Simulation summary

Formula, Space group, Theory, Result, measured
La₄CuFe₂O₁₂, "P1̄, triclinic", r²SCAN+U, mass density 6.64 g cm⁻³; formation energy ΔEcp relative to the most competing phases 68 meV/atom; density of states at the Fermi level 0.04 per eV per atom, -
ScMnBe₄, "Cmmm, orthorhombic", r2SCAN, mass density 3.24 g cm⁻³; formation energy ΔEcp relative to the most competing phases 86 meV/atom; cohesive energy 3.86 eV per atom; density of states at the Fermi level 0.38 per eV per atom, -
Cs2CuNiO4, P42/m, r²SCAN+U, mass density 5.37 g cm⁻³; formation energy ΔEcp relative to the most competing phases 225 meV/atom, -
full-Heusler LiRhGa₂, -, PBE, mass density 7.38 g cm⁻³; formation energy ΔEcp relative to the most competing phases -42 meV/atom; cohesive energy 3.69 eV per atom; density of states at the Fermi level 0.41 per eV per atom, -
YSbOI, "R3m, rhombohedral", r2SCAN, mass density 5.20 g cm⁻³; formation energy ΔEcp relative to the most competing phases 84 meV/atom; cohesive energy 4.86 eV per atom, -
KB3O5, Cc, PBE, mass density 1.95 g cm⁻³; cohesive energy 6.32 eV per atom, -
Er₂MgGe₂, "P4/mbm, tetragonal", PBE, mass density 7.64 g cm⁻³; formation energy ΔEcp relative to the most competing phases -23 meV/atom; density of states at the Fermi level 0.30 per eV per atom, -
RbAlF3, Fm-3m, r2SCAN, mass density 3.46 g cm⁻³; formation energy ΔEcp relative to the most competing phases 321 meV/atom; cohesive energy 4.41 eV per atom, -
bismuth selenoiodide, "Pnma, orthorhombic", r²SCAN+D4, mass density 6.82 g cm⁻³; formation energy ΔEcp relative to the most competing phases -14 meV/atom, "density 7.16 g/cm³ (298 K, X-ray)"
Lu₂AgH₂, "I4/mmm, tetragonal", r²SCAN+D3, mass density 10.36 g cm⁻³; formation energy ΔEcp relative to the most competing phases 3 meV/atom; density of states at the Fermi level 0.40 per eV per atom, -
Na₄Al₃Ge₃O₁₂Br sodalite, -, r2SCAN, mass density 2.93 g cm⁻³; formation energy ΔEcp relative to the most competing phases -15 meV/atom; cohesive energy 5.10 eV per atom, -
Zr3Nb2Si3C, P63/mcm, PBE, mass density 6.36 g cm⁻³; formation energy ΔEcp relative to the most competing phases -52 meV/atom; cohesive energy 6.89 eV per atom; density of states at the Fermi level 0.22 per eV per atom, -
MgUHf₂N₄, "I4/mmm, tetragonal", r2SCAN, mass density 11.54 g cm⁻³; cohesive energy 6.47 eV per atom; density of states at the Fermi level 0.292 per eV per atom, -
LiAgO2, P42/mmc, r2SCAN, mass density 5.28 g cm⁻³; cohesive energy 3.43 eV per atom, -
BaRhO3, Pnma, PBE, mass density 6.39 g cm⁻³; cohesive energy 5.06 eV per atom; density of states at the Fermi level 0.72 per eV per atom, -
CaRu₄B₄, "P4₂/n, tetragonal", PBE, mass density 7.21 g cm⁻³; formation energy ΔEcp relative to the most competing phases -34 meV/atom; cohesive energy 6.35 eV per atom; density of states at the Fermi level 0.89 per eV per atom, -